First-principles data

Task: estimate the DFT-r2SCAN result for Nb substituting for Hf (6-fold site) in Ca4Hf4O11 (space group Pm) (1 in 8) (remark: doubtful: two programs disagree under PBEsol).
Answer: energy of substitution 3.27 eV

Q: What does DFT-r2SCAN give for a Li-on-Mg substitution (Li_Mg) in rhombohedral ScGaMgO₄ (space group R3m) (1 in 4)?
A: The energy of substitution is 4.17 eV.

Q: What does DFT-HSE06 give for an In-on-Al substitution (In_Al) in G-phase MnAl₁₂ (1 in 24)?
A: The energy of substitution is 0.74 eV.

Q: What does DFT-PBEsol give for V substituting for Re in Ba2CaReO6 (space group I4/m) (1 in 4) (remark: doubtful)?
A: The energy of substitution is -2.46 eV.

Q: What does DFT-PBEsol give for Sb substituting for S in Na2CoS2 (space group Ibam) (1 in 12)?
A: The energy of substitution is 1.75 eV.

Task: estimate the DFT-PBEsol result for a Sb-on-Te substitution (Sb_Te) (next to 4 Cd) in monoclinic PbCd₃Se₂Te₂ (space group Cm) (1 in 8).
Answer: energy of substitution 1.32 eV

Q: What does DFT-HSE06 give for S substituting for Se in BeAg2GeSe4 (space group I-4) (1 in 16) (remark: doubtful: it includes the strain energy of another functional's geometry)?
A: The energy of substitution is -0.14 eV.

Q: What does PET-OMAD-S (machine-learned potential) give for a Zn-on-Ga substitution (Zn_Ga) (site 3 of 4) in monoclinic Ga₄Al₃AsSb₆ (space group Cm) (1 in 12)?
A: The energy of substitution is 0.47 eV.

Q: What does r²SCAN+SOC give for Mo substituting for Nb in Nb4FeP (space group P4/mcc) (1 in 16) (remark: doubtful: it includes the strain energy of another functional's geometry)?
A: The energy of substitution is 0.38 eV.

Task: estimate the DFT-r2SCAN result for Pt substituting for Ni (site 1 of 3) in Ni3Cu (space group Pmm2) (1 in 24).
Answer: energy of substitution -0.36 eV

Task: estimate the DFT-HSE06 result for a Co-on-Al substitution (Co_Al) in hexagonal AgAlO₂ (space group P6₃/mmc) (1 in 8).
Answer: energy of substitution 4.26 eV

Q: What does r²SCAN+rVV10 give for a Co-on-Si substitution (Co_Si) in chalcopyrite MgSiAs₂ (1 in 10) (remark: doubtful: it includes the strain energy of another functional's geometry)?
A: The energy of substitution is 2.06 eV.

Q: What does DFT-r2SCAN give for an Au-on-Zn substitution (Au_Zn) in orthorhombic CuZnRhO₄ (space group Imma) (1 in 4)?
A: The energy of substitution is 4.04 eV.

Q: What does GAM give for a Sb-on-vanadium substitution (Sb_V) in corundum-type V₂O₃ (space group R-3c) (1 in 16) (remark: doubtful: it includes the strain energy of another functional's geometry)?
A: The energy of substitution is 3.35 eV.

Task: estimate the OFR2 result for Fe substituting for Rh in NbRhCu4 (space group F-43m) (1 in 4).
Answer: energy of substitution 1.48 eV

Task: estimate the MACE-MPA-0 (machine-learned potential) result for a Ga-on-vanadium substitution (Ga_V) in A15 V₃Au (1 in 24).
Answer: energy of substitution -0.02 eV

Q: What does DFT-HSE06 give for Se substituting for Te (site 1 of 2) in Y4SiGeTe2 (space group P2/m) (1 in 8)?
A: The energy of substitution is -0.60 eV.

Q: What does DFT-HSE06 give for a N-on-P substitution (N_P) (5-fold site) in orthorhombic MoP₂ (space group Cmc2₁) (1 in 24) (remark: doubtful: it includes the strain energy of another functional's geometry)?
A: The energy of substitution is 2.41 eV.

Q: What does DFT-r2SCAN give for a Ti-on-Sc substitution (Ti_Sc) (site 3 of 3) in tetragonal Sc₅Pt₄Sn (space group P4/mmm) (1 in 20) (remark: doubtful)?
A: The energy of substitution is 1.12 eV.

Task: estimate the optPBE-vdW result for a Co-on-Ni substitution (Co_Ni) (site 4 of 4) in monoclinic TiMoNi₄Si₉ (space group Cm) (1 in 12).
Answer: energy of substitution -0.47 eV

Task: estimate the MACE-MPA-0 (machine-learned potential) result for a S-on-As substitution (S_As) in orthorhombic In₄N₂AsSb (space group Pmm2) (1 in 4).
Answer: energy of substitution -0.71 eV

Q: What does WC give for a Nb-on-Pd substitution (Nb_Pd) in trigonal Pd₂In₃ (space group P-3m1) (1 in 12) (remark: doubtful: it includes the strain energy of another functional's geometry)?
A: The energy of substitution is 2.32 eV.

Task: estimate the SCAN+rVV10 result for a Ga-on-Mn substitution (Ga_Mn) in tetragonal RbK₂Mn₂F₇ (space group I4/mmm) (1 in 4) (remark: not the ground state; doubtful: it includes the strain energy of another functional's geometry).
Answer: energy of substitution 2.58 eV

Task: estimate the WC result for a C-on-P substitution (C_P) (4-fold site) in tetragonal LaCu₄P₃ (space group P4/mmm) (1 in 12) (remark: doubtful: it includes the strain energy of another functional's geometry).
Answer: energy of substitution 3.10 eV

Task: estimate the DFT-r2SCAN result for As substituting for S (site 3 of 5) in Mg3Cd3S5Te (space group Cm) (1 in 15).
Answer: energy of substitution 2.52 eV

Task: estimate the PET-OMat-S (machine-learned potential) result for an Ir-on-Nb substitution (Ir_Nb) in A15 Nb₃Al (1 in 24).
Answer: energy of substitution -1.27 eV

Task: estimate the DFT-HSE06 result for an O-on-N substitution (O_N) in tetragonal Sr₂RhPtN (space group P4/mmm) (1 in 6).
Answer: energy of substitution -2.60 eV

Q: What does DFT-r2SCAN give for an Au-on-Pt substitution (Au_Pt) in L12 Pt₃Ag (space group Pm-3m) (1 in 24)?
A: The energy of substitution is 0.19 eV.

Task: estimate the DFT-PBEsol result for In substituting for Cd (site 1 of 2) in MgCd2Zn3O6 (space group Pm) (1 in 4).
Answer: energy of substitution -0.83 eV

Q: What does r²SCAN+rVV10 give for Pb substituting for In in InGaAl2Sb4 (space group I-4) (1 in 5) (remark: doubtful)?
A: The energy of substitution is 1.23 eV.

Task: estimate the r²SCAN+SOC result for a Se-on-S substitution (Se_S) in rhombohedral V₂CS (space group R-3m) (1 in 7).
Answer: energy of substitution 0.82 eV

Task: estimate the PET-MAD-S 1.6 (machine-learned potential) result for an In-on-Sn substitution (In_Sn) in tetragonal Ga₅AlSn (space group P4/mmm) (1 in 4).
Answer: energy of substitution -0.29 eV